## Pt(111) with a quarter monolayer of O adsorbed at fcc hollows in a (2×2) pattern, C atom (in C8H10O2Ru; bonded to 2 H, C and Ru; one of 2 alike) of the adsorbed product of the step Ru(dmbd)(CO)3 → Ru(dmbd)(CO)2* + CO* (dmbd = 2,3-dimethylbutadiene), adsorbed at an areal density of 0.94/nm²
r2SCAN ΔSCF on r2SCAN+rVV10 geometries results
remark: not checked against measurements; the program warned about the relaxation's electronic state; the product may have lower forms
core-level C 1s binding-energy shift (relative to C bonded to 2 H, C and Ru in gaseous Ru(dmbd)(CO)3, after adding the adsorbate-free surface's work function): -0.19 eV
initial-state part of the C 1s shift (relative to C bonded to 2 H, C and Ru in gaseous Ru(dmbd)(CO)3, after adding the adsorbate-free surface's work function): 1.70 eV
final-state (screening) part of the C 1s shift (relative to C bonded to 2 H, C and Ru in gaseous Ru(dmbd)(CO)3, after adding the adsorbate-free surface's work function): -1.89 eV

## β-Si3N4 (0001) facet functionalized with OH at 6.0/nm² and NH at 6.0/nm², C atom (in C8H25N4Zr; bonded to 3 H and N; one of 8 alike) of reacted Zr(NMe2)4 (turned into C8H25N4Zr (with H from the slab, on O)), adsorbed at an areal density of 0.67/nm²
r2SCAN ΔSCF on r2SCAN+rVV10 geometries results
remark: not checked against measurements; the surface is metastable, as it has a lower form; other products may be lower
C 1s core-level binding-energy shift relative to C bonded to 3 H and N in gaseous Zr(NMe2)4, averaged over 8 such atoms: 0.13 eV
initial-state part of the C 1s shift (relative to C bonded to 3 H and N in gaseous Zr(NMe2)4, a mean over 8 such atoms): 0.96 eV
screening contribution to the C 1s CLS vs. C bonded to 3 H and N in gas-phase tetrakis(dimethylamido)zirconium, mean of 8 such atoms: -0.83 eV

## α-cristobalite SiO2(101) with 4.9 Q³ silanols/nm², C atom (in C9H23HfN2O; bonded to 3 H and C; one of 4 alike) of the adsorbed product of the step O-Hf(NEtMe)3* + iPrOH → O-Hf(NEtMe)2(OiPr)* + HNEtMe (earlier: Hf(NEtMe)4 binds at O-H and loses NEtMe as HNEtMe), adsorbed at an areal density of 0.61/nm²
r2SCAN ΔSCF on r2SCAN+rVV10 geometries results
remark: not checked against measurements; the product may have lower forms
C 1s core-level shift (CLS) relative to C bonded to 3 H and C in gas-phase iPrOH, averaged over 2 such atoms: -0.74 eV
initial-state part of the C 1s shift (relative to C bonded to 3 H and C in gaseous iPrOH, a mean over 2 such atoms): 0.26 eV
final-state (screening) part of the C 1s shift (relative to C bonded to 3 H and C in gaseous iPrOH, a mean over 2 such atoms): -1.00 eV

## Si0.5Ge0.5(100)-p(2×2) (clean, asymmetric-dimer model), C atom (bonded to 3 H and C) of intact adsorbed EtOH, adsorbed at an areal density of 0.82/nm²
HSE06 ΔSCF on r2SCAN+rVV10 geometries results
remark: not checked against measurements; one random arrangement of the alloy
ΔBE C 1s (ref. C bonded to 3 H and C in gas-phase EtOH): -0.01 eV

## MgO(100) (clean surface), C atom (bonded to 2 H, C and Ga; one of 3 alike) of intact adsorbed GaEt3, adsorbed at an areal density of 0.71/nm²
PBEsol ΔSCF on r2SCAN+rVV10 geometries results
remark: not checked against measurements
C 1s CLS relative to C bonded to 2 H, C and Ga in gas-phase TEGa: -1.50 eV

## hydroxylated wurtzite ZnO(10-10) bearing terminal OH, bridging OH and H2O at 3.0, 3.0 and 3.0 per nm² respectively, C atom (in C3H9Si; bonded to 3 H and Si; one of 3 alike) of the adsorbed product of the step O-H* + SiMe3(NMe2) → O-SiMe3* + HNMe2, adsorbed at an areal density of 0.75/nm²
r2SCAN ΔSCF on r2SCAN+rVV10 geometries results
remark: not checked against measurements; the product may have lower forms
XPS chemical shift of C 1s with respect to C bonded to 3 H and one Si in gaseous (dimethylamino)trimethylsilane: -1.04 eV
initial-state term of the carbon 1s core-level shift (CLS), taking carbon bonded to 3 H and Si in an isolated (CH₃)₃SiN(CH₃)₂ molecule as zero: -0.18 eV
final-state contribution to the C 1s core-level shift relative to C bonded to 3 H and Si in gas-phase SiMe3(NMe2): -0.86 eV

## adsorbate-free Ru(0001), C atom (bonded to 3 H and N; one of 8 alike) of intact adsorbed Ta(NMe2)5, adsorbed at an areal density of 0.99/nm²
RPBE ΔSCF on r2SCAN+rVV10 geometries results
remark: not checked against measurements; at best metastable, as a reacted form is lower
C 1s BE shift (adsorbate-free surface WF added, ref. C bonded to 3 H and N in PDMAT gas): -0.30 eV

## clean (-111) face of ZrO2 in the monoclinic phase, C atom (bonded to 2 O and C, and to O of the surface) of intact adsorbed CF3COOH, adsorbed at an areal density of 0.75/nm²
r2SCAN ΔSCF on r2SCAN+rVV10 geometries results
remark: not checked against measurements; at best metastable, as a reacted form is lower; a bond of the surface opens
C 1s core-electron binding energy shift (ΔCEBE) relative to C bound to 2 O and C in an isolated CF3COOH molecule: -1.77 eV
initial-state contribution to the C 1s core-level shift relative to C bonded to 2 O and C in gas-phase CF3COOH: 0.37 eV
relaxation contribution to the C 1s chemical shift, referenced to carbon bonded to 2 O and one C in the free CF3COOH molecule: -2.14 eV

## F-covered AlN(0001) (3 F per 4 topmost Al), C atom (bonded to 3 H and Al, and to Al of the surface; one of 2 alike) of intact adsorbed AlMe3, adsorbed at an areal density of 1.00/nm²
r2SCAN ΔSCF on r2SCAN+rVV10 geometries results
remark: not checked against measurements; the slab has an unscreened polarization field; a bond of the surface opens
C 1s binding energy shift relative to C bonded to 3 H and Al in gas-phase trimethylaluminum: 0.62 eV
C 1s core-electron binding-energy shift excluding final-state relaxation, relative to C coordinated by 3 H and Al in gas-phase AlMe₃: 2.04 eV
screening (final-state) component of the C 1s XPS shift relative to C bonded to 3 H and Al in free Al(CH3)3 molecules: -1.42 eV

## amorphous HfO2 with 6.7 F atoms/nm², C atom (bonded to H and 2 C) of intact adsorbed hexafluoroacetylacetone (enol), adsorbed at an areal density of 0.84/nm²
HSE06 ΔSCF on r2SCAN+rVV10 geometries results
remark: not checked against measurements; one small patch, and a learned potential made the glass; the surface is metastable, as it has a lower form; a bond of the surface opens
ΔBE(C 1s) vs. C bonded to H and 2 C in Hhfac(g): -1.27 eV

## hydroxylated (1-102) surface of α-Al2O3 with OH coverages of 4.1 nm⁻² (terminal) and 4.1 nm⁻² (bridging), C atom (bonded to 2 O and C, and to O of the surface) of intact adsorbed acetic acid, adsorbed at an areal density of 0.82/nm²
PBEsol ΔSCF on r2SCAN+rVV10 geometries results
remark: not checked against measurements; a bond of the surface opens
C 1s core-electron binding energy shift (ΔCEBE) relative to C bound to 2 O and C in an isolated AcOH molecule: -0.72 eV

## bare Cu2O(111), C atom (in C5HF6O2; bonded to H and 2 C) of reacted hexafluoroacetylacetone (enol) (split into C5HF6O2 (on Cu) and H (on O)), coverage 0.81 per nm²
PBEsol ΔSCF on r2SCAN+rVV10 geometries results
remark: not checked against measurements; another termination may be more stable; the surface is metastable, as it has a lower form; includes a rearrangement of the slab; other products may be lower; less sure, as electrons probably drifted into a level that the hole pulls down
ΔBE(C 1s) vs. C bonded to H and 2 C in Hhfac(g): -2.06 eV

## bare bixbyite In2O3(111), C atom (bonded to 3 H and Si; C-Si 1.88 Å; one of 2 alike) of intact adsorbed SiMe3(NMe2), coverage 0.56 per nm²
HSE06 ΔSCF on r2SCAN+rVV10 geometries results
remark: not checked against measurements
XPS chemical shift of C 1s with respect to C bonded to 3 H and one Si in gaseous (dimethylamino)trimethylsilane: 0.20 eV

## adsorbate-free Co(0001), C atom (in CO; bonded to O, and to Co of the surface) of the adsorbed product of the step CCTBA → CO* + C11H10Co2O5* (CCTBA dissociates at its Co-C bond), adsorbed at an areal density of 1.19/nm²
PBEsol ΔSCF on r2SCAN+rVV10 geometries results
remark: not checked against measurements; the product may have lower forms
core-level C 1s binding-energy shift (relative to C bonded to O and Co in gaseous CCTBA, a mean over 6 such atoms, after adding the adsorbate-free surface's work function): -2.37 eV

## (2×1)-reconstructed Si(100) surface with each dimer atom capped by one F, C atom (in C6H15O3Si; bonded to 3 H and C; one of 3 alike) of reacted Si(OEt)4 (split into C6H15FO3Si (with F from the slab, with no bond to the surface) and C2H5O (on Si)), adsorbed at an areal density of 0.85/nm²
r2SCAN ΔSCF on r2SCAN+rVV10 geometries results
remark: not checked against measurements; other products may be lower
C 1s chemical shift with respect to C bonded to 3 H and C in tetraethoxysilane vapor: -0.17 eV
initial-state part of the C 1s shift (relative to C bonded to 3 H and C in gaseous Si(OEt)4): 0.81 eV
final-state (screening) part of the C 1s shift (relative to C bonded to 3 H and C in gaseous Si(OEt)4): -0.98 eV

## adsorbate-free Ir(111), C atom (in C14H17Ru; bonded to C and Ru, and to 3 Ir of the surface) of reacted Ru(EtCp)2 (split into C14H17Ru (on Ir) and H (on Ir)), adsorbed at an areal density of 0.98/nm²
RPBE ΔSCF on r2SCAN+rVV10 geometries results
remark: not checked against measurements; other products may be lower
core-level C 1s binding-energy shift (relative to C bonded to H, 2 C and Ru in gaseous Ru(EtCp)2, the higher in binding energy of 2 such, after adding the adsorbate-free surface's work function): -0.21 eV

## hydroxylated (0001) slab of hexagonal La2O3 (OH coverage: 10.0 nm⁻²), C atom (in C6H6N; bonded to H and 2 C; one of 5 alike) of the adsorbed product of the step OH* + aniline → NHPh* + H2O, adsorbed at an areal density of 0.83/nm²
PBEsol ΔSCF on r2SCAN+rVV10 geometries results
remark: not checked against measurements; one of several forms of this termination; the surface is metastable, as it has a lower form; the product may have lower forms; a little less sure, as it converged slowly
core-level C 1s binding-energy shift (relative to C bonded to H and 2 C in gaseous aniline, C-C 1.39 to 1.40 Å): -1.98 eV

## adsorbate-free W(110), C atom (in C6H5S; bonded to H and 2 C, and to W of the surface; C-C 1.44 Å, C-surface W 2.53 Å; one of 2 alike) of reacted PhSH (split into C6H5S (on W) and H (on W)), adsorbed at an areal density of 0.88/nm²
RPBE ΔSCF on r2SCAN+rVV10 geometries results
remark: not checked against measurements; other products may be lower
core-level C 1s binding-energy shift (relative to C bonded to H and 2 C in gaseous PhSH, which has several such atoms, after adding the adsorbate-free surface's work function): -0.72 eV

## clean cubic TaN(100) in a distorted geometry, C atom (bonded to H, O and 2 C; one of 4 alike) of intact adsorbed Ti(OiPr)4, adsorbed at an areal density of 0.65/nm²
r2SCAN ΔSCF on r2SCAN+rVV10 geometries results
remark: not checked against measurements; the thin slab distorts; the surface is metastable, as it has a lower form; the slab is probably too thin, so it may be 0.4 eV off; the hole is probably overscreened in this small cell
core-level C 1s binding-energy shift (relative to C bonded to H, O and 2 C in gaseous Ti(OiPr)4, after adding the adsorbate-free surface's work function): -1.06 eV
final-state (screening) part of the C 1s shift (relative to C bonded to H, O and 2 C in gaseous Ti(OiPr)4, after adding the adsorbate-free surface's work function): -1.82 eV

## pristine NiSi(010) in the Pnma setting with b as the smallest lattice parameter, C atom (bonded to H and 2 C, and to Ni of the surface) of intact adsorbed pyrrole, adsorbed at an areal density of 0.89/nm²
RPBE ΔSCF on r2SCAN+rVV10 geometries results
remark: not checked against measurements; the thin slab distorts; the surface is metastable, as it has a lower form
core-level C 1s binding-energy shift (relative to C bonded to H and 2 C in gaseous pyrrole, after adding the adsorbate-free surface's work function): -0.69 eV

## hydroxyl-terminated bixbyite Y2O3(111) with 3.1 bridging OH groups per square nanometer, C atom (in C3H9Si; bonded to 3 H and Si; C-Si 1.87 Å; one of 2 alike) of reacted SiMe3Cl (split into C3H9Si (on O) and Cl (on Y)), adsorbed at an areal density of 0.52/nm²
HSE06 ΔSCF on r2SCAN+rVV10 geometries results
remark: not checked against measurements; other products may be lower
C 1s core-level shift with respect to C bound to 3 H and Si in gaseous trimethylchlorosilane: -1.94 eV

## SiO2 film on (11-20)-oriented 4H-SiC, C atom (bonded to 1 C at 1.57 Å and 3 Si at 1.91 to 1.96 Å; 1.7 Å from the defect's centre; 5.2 Å into the 4H-SiC from the interface) at a Si vacancy (charge +1; spin moment 1 μB; 5.3 Å into the 4H-SiC from the interface) in a stack
PBEsol ΔSCF on HSE06 geometries results
remark: atoms' shifts narrowly missed their lab check; one small model of the interface; the mean of any spin-split line; atoms move off their sites
ΔBE (C 1s, same atom, with defect minus without): 1.04 eV

## 4H-SiC (space group P63mc, no. 186), Al–B defect pair (Al_{Si}–B_{Si}), 4H polytype, charge 0, on the Si site with 4 C at 1.88 to 1.89 Å and the Si site with 4 C at 1.89 to 1.90 Å, atom: C with 1 B at 1.60 Å, 2 Si at 1.88 Å and 1 Al at 2.05 Å, 1.6 Å from the defect
PBEsol ΔSCF on r2SCAN geometries results
remark: such values missed their lab check; less sure, as charge may have moved towards the hole
ΔEB(C 1s) relative to the same site in the perfect lattice: -0.47 eV
C 1s XPS chemical shift vs. the mean of all carbon sites in the defect-free crystal: -0.49 eV

## C (space group Fd-3m), S on C's site next to S on C's site, charge 0, atom: C with 4 C at 1.54 to 1.59 Å, 2.5 Å from the defect
PBEsol ΔSCF on r2SCAN geometries results
remark: such values missed their lab check; one k-point can split like atoms by about 0.3 eV
C 1s core-level shift relative to the perfect crystal: 0.11 eV

## bare Cu(111), C atom (in CH3; bonded to 3 H, and to 3 Cu of the surface) of the adsorbed product of the step AlMe2(OiPr) → AlMe(OiPr)* + Me*, coverage 1.14 per nm²
r2SCAN ΔSCF on r2SCAN+rVV10 geometries results
remark: not checked against measurements; the product may have lower forms
C 1s core-level shift vs. C bonded to 3 H and Al in gaseous AlMe2(OiPr) (adsorbate-free surface work function added): -1.05 eV
initial-state part of the C 1s shift (relative to C bonded to 3 H and Al in gaseous AlMe2(OiPr), after adding the adsorbate-free surface's work function): 2.19 eV
final-state (screening) part of the C 1s shift (relative to C bonded to 3 H and Al in gaseous AlMe2(OiPr), after adding the adsorbate-free surface's work function): -3.24 eV

## clean Si-Co-Si trilayer-terminated CoSi2(111), C atom (bonded to 3 H and N; one of 4 alike) of intact adsorbed Hf(NEtMe)4, adsorbed at an areal density of 0.91/nm²
PBEsol ΔSCF on r2SCAN+rVV10 geometries results
remark: not checked against measurements
core-level C 1s binding-energy shift (relative to C bonded to 3 H and N in gaseous Hf(NEtMe)4, a mean over 4 such atoms, after adding the adsorbate-free surface's work function): -0.19 eV

## bare Ge(100) in the p(2×2) buckled-dimer reconstruction, C atom (bonded to 3 H and Si; one of 3 alike) of intact adsorbed SiMe3(NMe2), adsorbed at an areal density of 0.78/nm²
PBEsol ΔSCF on r2SCAN+rVV10 geometries results
remark: not checked against measurements
XPS chemical shift of C 1s with respect to C bonded to 3 H and one Si in gaseous (dimethylamino)trimethylsilane: -0.27 eV

## bare anatase TiO2(101), C atom (bonded to O and 2 C, and to O of the surface) of intact adsorbed hexafluoroacetylacetone (enol), coverage 0.86 per nm²
HSE06 ΔSCF on r2SCAN+rVV10 geometries results
remark: not checked against measurements; at best metastable, as a reacted form is lower
XPS chemical shift of C 1s referenced to C bound to O and 2 C in gaseous Hhfac, with bond lengths to heavy atoms of 1.31, 1.36 and 1.52 Å: -0.30 eV

## bare C54-TiSi2(001), C atom (in CF; bonded to F, and to 2 Si and 2 Ti of the surface) of reacted CF2 (split into CF (on Si and Ti) and F (on Ti)), coverage 0.64 per nm²
r2SCAN ΔSCF on r2SCAN+rVV10 geometries results
remark: not checked against measurements; the thin slab distorts; the surface is metastable, as it has a lower form; other products may be lower
EB(C 1s) + Φ(adsorbate-free surface) − EB(C 1s of C bonded to 2 F in gas-phase CF2): -9.72 eV
initial-state C 1s binding energy shift (vs. C bound to 2 F in gaseous CF2, work function of the adsorbate-free surface added): -3.92 eV
final-state (FS) term of the C 1s CLS (ref. C bound to 2 F in CF2 gas, adsorbate-free surface WF added): -5.80 eV